DFT results

## reactant complex (RC) of the protolysis AlH(CH3)Cl(g) + HCl(g) → AlHCl2(g) + CH4(g), 2S+1 = 1
ωB97X-D3(BJ) results
r(H–C) for the bond made in the reaction: 3.96 angstrom
Mayer bond order for the hydrogen–carbon bond established in the course of the reaction: 0.00

## otherwise adsorbate-free InN(11-20) surface, reaction H2(g) + C2H5* → H* + C2H6(g) (exchange with a surface group; the molecule's H atom bonds to the surface group's C atom, and the rest of the molecule stays on the surface) at a surface In atom, adjacent N-H group, surface supercell of 1.40 nm²
transition-state theory on HSE06-D3(BJ)//r²SCAN+rVV10 results
remark: not checked against measurements
log₁₀ of the rate of crossing the barrier from the gas, per free site, in s⁻¹, at p = 1 Torr and T = 400 °C: -6.9
log₁₀ of the rate of crossing the barrier from the gas, per free site, in s⁻¹, at p = 1 Torr and T = 550 °C: -5.1
log₁₀ of the rate of crossing the barrier from the gas, per free site, in s⁻¹, at p = 1 Torr and T = 700 °C: -3.7

## baddeleyite-type hafnium(IV) oxide, defect pair of O-site S and O-site S (SO–SO), charge -1, spin 1/2, on the O site with 3 Hf at a mean 2.08 Å and the O site with 3 Hf at a mean 2.08 Å, about C1 symmetry, nucleus: O with 4 Hf at 2.11 to 2.26 Å, 2.11 Å from the atom with the most spin
DD-PBE0 on HSE06 geometries results
¹⁷O hyperfine coupling (Axx + Ayy + Azz)/3: -4.83 MHz
anisotropic part b of the ¹⁷O hyperfine interaction (A∥ = a_iso + 2b): -6.68 MHz
CQ(¹⁷O): 0.52 MHz
net spin within the atom's Voronoi cell: 0.084 electrons

## Al0.25Ga0.75N(0001)–Al2O3 interface structure, O atom (bonded to 3 Al at 1.74 to 1.90 Å; 2.2 Å from the defect's centre; 3.0 Å into the amorphous Al2O3 from the interface at the Ga face (0001) of Al0.25Ga0.75N) at an O vacancy (charge 0; 3.6 Å into the amorphous Al2O3 from the interface at the Ga face (0001) of Al0.25Ga0.75N) in a stack
HSE06 ΔSCF results
remark: atoms' shifts narrowly missed their lab check; one small model of the interface; the glass has partly ordered
O 1s core-level shift with respect to the mean binding energy in the interior of a-Al2O3 without the defect: -0.49 eV

## H_i in a-Sn-Zn-O (Sn:Zn = 1:2), H bound to Zn/Sn at 1.69/1.91 Å, q = -1, no O closer to H than the one at 2.37 Å
r2SCAN results
remark: a learned potential made the glass; this method's wavenumbers just missed their lab check
highest harmonic vibrational frequency of H: 1495 cm^-1
Bader net charge on hydrogen: -0.44 e

## clean GaSb(110) surface, etch step CH2F2(g) → CH2F (on 1 Sb) + F (on 1 Ga) (CH2F2 breaking its C-F bond), cell area 1.58 nm²
r²SCAN+rVV10 results
out-of-plane dipole change per cell at the transition state (relative to the surface before reaction, positive outwards): -0.05 e Å
Δμz per cell (surface with adsorbed products − initial surface, z pointing out of the surface): -0.27 e Å

## B substituting for Si at the Σ3 (112)[1-10] symmetric tilt grain boundary in diamond-cubic Si, q = 0, 1 solute atom per 1.45 nm²
HSE06 results
remark: not checked against measurements; its zero is rough, as the thin grains aren't like the bulk; a carrier is delocalized, so it depends on the cell's size
segregation energy at the most stable site, relative to a substitutional site in bulk Si (negative = favorable segregation): -0.21 eV

## reaction Pt(MeCp)(CH3)2* → Pt(MeCp)(CH3)* + CH3* on Si-terminated PtSi(011) (axes b < a < c)
harmonic transition-state theory on r²SCAN+rVV10//rev-vdW-DF2 results
remark: the same calculation in rev-vdW-DF2 missed its lab check on barriers
base-10 logarithm of the forward reaction rate constant in s⁻¹ at 200 °C: 6.7
base-10 logarithm of the forward reaction rate constant in s⁻¹ at 300 °C: 7.8
base-10 logarithm of the forward reaction rate constant in s⁻¹ at 400 °C: 8.5
lg(k_rev/s⁻¹) at 300 °C, site-normalised, unit coverages: -4.2

## ZrO2 in the tetragonal P42/nmc structure with 1.56% N and 1.56% Cl on the anion sublattice, Zr32O62NCl cell at its equilibrium lattice parameters
PBEsol results
remark: the same calculation in r2SCAN+rVV10 missed its lab check; the tetragonal cell has distorted in this method
energy referenced to the polar Pca21 structure: 35.6 meV per formula unit

## clean C54-TiSi2(001) slab, intact adsorbed SiF2, θ = 0.64 nm⁻²
r²SCAN on r²SCAN+rVV10 geometries results
remark: the thin slab distorts; the surface is metastable, as it has a lower form; a bond of the surface opens
work function (WF) of the surface with the adsorbed species: 4.13 eV

## cubic magnesium monoxide (space group No. 225), Mg-site Zr (ZrMg), charge 0, spin 1, about D4h symmetry, nucleus: Zr with 6 O at 2.21 to 2.28 Å, part of the defect and with the most spin
DD-PBE0 on HSE06 geometries results
remark: not checked against measurements
quadrupolar coupling constant of ⁹¹Zr: 20.0 MHz

## Mo-doped Zn2SnO4 (P4122), 6.25% Mo_Zn, 1.5×10²¹ cm⁻³, dopants: neutral and periodic, site neighbors: 6 O, lattice: undoped r2SCAN, SOC: off
TASK on r²SCAN geometries results
remark: the same calculation in HSE06 missed its lab check
calculated bandgap shift upon doping, measured between the host-like band edges: 0.038 eV

## amorphous mixed oxide of indium, gallium and zinc in the atomic proportions 2:1:3, Ga atom (bonded to 5 O at 1.90 to 2.00 Å), defect-free quenched configuration #3
r²SCAN with semicore states results
remark: such values missed their lab check; a learned potential made the glass
⁷¹Ga QCC (C_Q): 23.3 MHz

## [Pt(C2H3N3)2(H2O)2]²⁺ dissolved in water, square planar, singlet, ligand bound by 2 ring N, protonated at ring N ×2; ligand, in any protonation state: 1,2,4-triazole
ωB97M-V/SMD//B3LYP-D4 with 12 explicit outer waters results
remark: a structure keeps a stray imaginary mode
sum of IAO charges on the outer-shell water molecules: 0.47 e

## the reaction MoBr4* + H* → MoBr3* + HBr* on Mo/Si-terminated tetragonal MoSi2(110)
RPBE//rev-vdW-DF2 results
remark: this method puts whole depositions too far uphill
reaction energy with each species adsorbed separately: 1.39 eV

## supported Bi_4 cluster on W(110) with a half-monolayer (2×1) adlayer of O in 3-fold hollows, putative global minimum, unreacted with the surface
PBEsol results
remark: the same calculation in r2SCAN+rVV10 missed its lab check; a larger cell may hold a lower, longer shape; the flat form isn't level
average adatom–adatom binding energy per atom of the cluster, isolated-adatom reference (positive = attractive): -0.26 eV
reaction energy for cluster(N) → cluster(N−1) + isolated adatom, all adsorbed: -0.96 eV
Eb/n relative to isolated gas-phase atoms (positive = bound): 3.09 eV
ΔE of fission into supported clusters of size 2 and 2: -0.93 eV